{"formula": "YVS4", "sg": "P-1", "case": "at 3 GPa", "xc": "r2SCAN+D3(BJ)", "calculated VBM–CBM gap [eV]": 1.4}
{"formula": "CdAlSiN₃", "sg": "P2₁, #4", "xc": "HSEsol", "cell volume per atom [Å3/atom]": 11}